compound & space group & case & method & remark & result \\
\hline
trigonal CdHgSSe & No. 156 & (11-20) surface, slab thickness = 6.4 Å & GGA-PBEsol & - & electron affinity χ 4.28 eV \\
monoclinic SnGe5 & No. 11 & (001) surface, slab thickness 10.1 Å, H-passivated & r²SCAN & - & ionization potential (IP) 4.52 eV \\
hexagonal Zr3In & No. 194 & (0001) surface, slab thickness = 10.3 Å & HSE06 & - & vacuum work function 4.00 eV \\
germanium monosulfide & - & neutral V_Ge center in a sheet, 32-atom supercell, Ge-rich conditions & r²SCAN & - & defect formation enthalpy ΔH_f 2.02 eV \\
SrAg2SnS3Se & P1 & Bi substituting for Sn, 1 in 4 & HSE06 & - & calculated largest energy gap near the Fermi level 0.993 eV; calculated HOMO-LUMO energy gap ΔE_HL 0.000 eV \\
tetragonal La3CoBi & No. 140 & - & r²SCAN & - & volume 30.3 A^3/atom \\
monoclinic ordered Hf0.6Ti0.4S2 & No. 12 & sheet, 2 ML & r2SCAN+D3(BJ) & - & ionization potential (IP) 6.44 eV \\
orthorhombic SrCu2O2 & No. 70 & Ga_Cu center, sublattice concentration 1/12 & WC & - & substitution energy 0.09 eV \\
ferrous pyrophosphate & - & (010) film, approximately 12 Å thick & HISS & doubtful & ionization potential (IP) 7.01 eV \\
YScSb2 & Pmmn & (010) surface, 12.0 Å film & r2SCAN+rVV10 & - & average DOS within approximately ±0.2 eV of the Fermi level 0.100 states/eV per atom \\
orthorhombic Zr3MoZn2 & No. 65 & - & SevenNet-0 (machine-learned potential) & - & volume 18.8 A^3/atom \\
orthorhombic titanium orthosilicate & No. 65 & (010) surface, slab thickness = 12.6 Å & r²SCAN & - & surface formation energy 1.18 J/m² \\